Computed values

r²SCAN+rVV10//rev-vdW-DF2 predicts that SiH3/Rh(211) precovered with hfac at a density of 1.7 nm⁻² (1.78 nm² cell, hfac: hexafluoroacetylacetonate) (remark: the same calculation in rev-vdW-DF2 missed its lab check on clean surfaces; an adsorbed state may be short-lived; a bond is so stretched that an adsorbate may be little more than its pieces; the layer has a lower arrangement that the search missed; the search may have missed a lower arrangement of the layer; the slab's lower magnetic state isn't used; the clean surface's cell may differ in width) has a change in adsorption energy from the clean surface (positive if weaker) of 0.10 eV.